Calculated properties

r2SCAN gives HfCrC (hafnium chromium carbide) (space group P-62m, #189) an interband ε2 averaged over 800–2500 nm of 21.
r2SCAN gives YZr₄Co₅ intermetallic (space group P4/mmm, #123) an interband ε2 averaged over 800–2500 nm of 18.
r2SCAN predicts that LaY₂S₄ (lanthanum yttrium sulfide) (space group Cmcm, #63) has an interband ε2 averaged over 800–2500 nm of 7.5.
r2SCAN gives NbNiRhPt intermetallic (space group I-4m2, #119) an interband ε2 averaged over 800–2500 nm of 36.
r2SCAN predicts that La₂NiPtC (lanthanum nickel platinum carbide) (space group P4/mmm, #123) has an interband ε2 averaged over 800–2500 nm of 20.
r2SCAN predicts that Pd₂ZnSi₂ (palladium zinc silicide) (space group C2/m, #12) has an interband ε2 averaged over 800–2500 nm of 14.
r2SCAN gives YZr₄Zn₅ intermetallic (space group P4/mmm, #123) an interband ε2 averaged over 800–2500 nm of 30.
r2SCAN predicts that Zr₂TaNbGe₂ (zirconium tantalum niobium germanide) (space group Immm, #71) has an interband ε2 averaged over 800–2500 nm of 31.
r2SCAN gives Zr₅PdZn₄ intermetallic (space group P4/mmm, #123) an interband ε2 averaged over 800–2500 nm of 39.
r2SCAN gives La2Al3 (space group Cmce) an interband ε2 averaged over 800–2500 nm of 33.
r2SCAN gives Ca₂Ru₃RhSi₄ (calcium ruthenium rhodium silicide) (space group P-4m2, #115) an interband ε2 averaged over 800–2500 nm of 25.
r2SCAN predicts that Pd4Pt5Ag2 (space group C2/m) has an interband ε2 averaged over 800–2500 nm of 70.
r2SCAN gives PrScSi (praseodymium scandium silicide) (space group I4/mmm, #139) an interband ε2 averaged over 800–2500 nm of 18.
r2SCAN predicts that Co2Ni2Pt (space group C2/m) has an interband ε2 averaged over 800–2500 nm of 48.
r2SCAN gives CaCu₄Sb₂ (calcium copper antimonide) (space group R-3m, #166) an interband ε2 averaged over 800–2500 nm of 8.1.
r2SCAN predicts that CuAg₆Zn₅ intermetallic (space group Immm, #71) has an interband ε2 averaged over 800–2500 nm of 8.0.
r2SCAN predicts that La₃RhAl₃Si₂ (lanthanum rhodium aluminum silicide) (space group P-62m, #189) has an interband ε2 averaged over 800–2500 nm of 20.
r2SCAN gives HfMnAu₄ intermetallic (space group P4/mmm, #123) an interband ε2 averaged over 800–2500 nm of 24.
r2SCAN predicts that HfZrBi intermetallic (space group Pnma, #62) has an interband ε2 averaged over 800–2500 nm of 32.
r2SCAN predicts that SrNiSi (space group P21/c) has an interband ε2 averaged over 800–2500 nm of 28.
r2SCAN gives Y₂RhIrIn₄ intermetallic (space group Amm2, #38) an interband ε2 averaged over 800–2500 nm of 28.
r2SCAN predicts that Ir₂InGa₂ intermetallic (space group P4/mbm, #127) has an interband ε2 averaged over 800–2500 nm of 40.
r2SCAN predicts that Ir5GaAl4 (space group P4/mmm) has an interband ε2 averaged over 800–2500 nm of 25.
r2SCAN gives TiCuGe (titanium copper germanide) (space group Pnma, #62) an interband ε2 averaged over 800–2500 nm of 28.